Compound	Symmetry	Case	Functional	Remark	Result
Fe₄CoIn₂	R-3m, #166	under uniaxial strain of -1.5% in the [0001] direction	PBEsol	-	mean transverse normal strain 0.392 %
Ir₄Pt₅	I4/mmm, #139	-	rVV10	doubtful: it includes the strain energy of another functional's geometry	formation enthalpy 0.17 eV atom⁻¹
Ga₆AlPSb₆	Imm2, #44	-1% (001) biaxial strain	r2SCAN	-	volume 27.2 Å3/atom
C2HgN2Te2	Cmce	-	r2SCAN+D3(BJ)	-	density of electronic states g(E) within roughly 0.4 eV on either side of the Fermi level 0.344 states/eV per atom
Li₂PbGeS₃Se	Cmc2₁, #36	Cm-ordered, unlike-pair fraction 39%	r2SCAN	doubtful	electron band mass 0.40 m0
Ta₄Hf₅	P-3m1, #164	-	HSE06	-	calculated E_gap 0.00 eV
La2TiZnTa2O2	P-4m2	-	vdW-DF-cx	-	density of electronic states g(E) within roughly 0.2 eV on either side of the Fermi level 1.402 states/eV per atom
Ti2CN	P3m1	-	PBEsol	-	volume 9.7 Å3/atom
As₄S₂TeSeCl₄	Cm, #8	-	PET-OMat-S+D3(BJ) (machine-learned potential)	doubtful: it relaxed to a cell whose proportions differ from the given one's by over 8%; without LO-TO splitting	top zone-centre optical mode 330 cm^-1
SrCd₅P₄	P-3m1, #164	-	r2SCAN	-	volumetric mass density 5.643 g/cm3; nearest-neighbor distance averaged over all atoms 2.710 Å; unit cell dimension a 4.302 Å; cell length c 14.20 Å; average distance from the Cd site to its first coordination shell 2.746 Å
BaLaBiZrO6	R3	-	HSE06	-	calculated lowest direct bandgap 4.950 eV; median ħω of optical transitions 9.137 eV
Sr2Bi2O2Se3	C2/m	-3% biaxial strain in the (001) plane	HSE06	-	maximum first-shell Sr–neighbour separation r_max 2.509 Å; lattice strain perpendicular to the (001) planes 1.974 %
Ti₂MoSiGe₅	C2, #5	-	PBEsol	-	calculated E_gap 0.00 eV
V4Mn5	I4/mmm	-	r2SCAN	-	density of electronic states g(E) within roughly 0.2 eV on either side of the Fermi level 0.853 states/eV per atom
YMnC₂	Cmcm, #63	parallel spins	HSEsol	-	calculated E_gap 0.00 eV
Cu₂MnSiS₃Se	Cm, #8	under 7.5 GPa	PBEsol	-	volume 17.2 Å3/atom
1T-PtSe₂	-	shear strain of +3.6% between the [1-100] and [11-20] directions	OFR2	-	density of electronic states g(E) within roughly 0.2 eV on either side of the Fermi level 0.187 states/eV per atom; average Fermi velocity 3.510 10⁵ m/s
Ta₂TiSiC₄	P3m1, #156	-1% (10-10) biaxial strain	r2SCAN	-	volume 12.7 Å3/atom
KInTe	Cmcm, #63	-	HSE06	doubtful: it includes the strain energy of another functional's geometry	formation enthalpy -0.78 eV atom⁻¹
Fe₂Co₅Ni₅	C2/m, #12	-1% (010) biaxial strain	PBEsol	-	density of electronic states g(E) within roughly 0.4 eV on either side of the Fermi level 1.052 states/eV per atom; spin polarization near the Fermi level -53.75 %; largest on-site spin moment 2.633 μB; E(ε) − E(0) 1.913 meV atom⁻¹; ⟨σ_∥⟩ (tension positive) -3.068 GPa
Co₄Ga	I4/m, #87	alternating spin-up and spin-down (001) planes	r2SCAN	doubtful: it relaxed to a cell whose proportions differ from the given one's by over 8%	net spin moment 0.00 Bohr magnetons per atom
PtHg₄Cu₃	Pmmm, #47	-	rVV10	doubtful: it includes the strain energy of another functional's geometry	formation enthalpy 0.23 eV atom⁻¹
TaMoRuCo4Rh	Amm2	-	BLYP	-	calculated E_gap 0.00 eV
C3Cl3BrN2S3	P21/m	-	HSE06+D3(BJ)	-	calculated E_gap 2.69 eV